{"formula": "calcium gold oxide Ca₄AuO₅", "sg": "I4/m, no. 87", "xc": "MACE-MPA-0 (machine-learned potential)", "elastic constant C11 [GPa]": 120.6, "elastic constant C12 [GPa]": 117.9, "elastic constant C13 [GPa]": 75.57, "elastic constant C33 [GPa]": 179.6, "elastic constant C44 [GPa]": 59.40}